Calculated properties

CsScMoWO8 (space group P3m1, no. 156) by RPBE => V/N 22.4 Å³ per atom
TiWC (space group P3m1, no. 156), (11-20) slab, 7.5-Å-thick slab by DFT-LDA => E_vac − EF 3.95 eV
YSc2InN4 (space group I-4m2, no. 119), (100) slab, 11.5-Å-thick slab by RPBE => electron affinity (EA) 2.22 eV
MnFeCo2 (space group Imm2, no. 44), (010) slab, 6.0-Å-thick slab by DFT (PBE) => D(E) averaged from about 0.2 eV below to about 0.2 eV above EF 1.029 states/eV per atom, spin polarization ratio near the Fermi energy -36.98 %, largest on-site spin moment 3.430 μ_B
MnP-type PdSi (space group Pnma, no. 62), (010) slab, 5.2-Å-thick slab by DFT (PBEsol) => D(E) averaged from about 0.2 eV below to about 0.2 eV above EF 0.385 states/eV per atom
NaRuO2 (space group R-3m, no. 166), (11-20) slab, 4.7-Å-thick slab by DFT (r2SCAN) => E_vac − EF 2.81 eV
WMoO6 (space group P4mm), neutral O vacancy (next to 1 Mo), 32-atom cell, from the pure elements by DFT (PBEsol) => ΔEf 2.91 eV
Al3As2Bi (space group I-4m2, no. 119), (100) slab, 4.2-Å-thick slab by LAK (remark: doubtful: it includes the strain energy of another functional's geometry) => specific surface energy 0.53 J/m2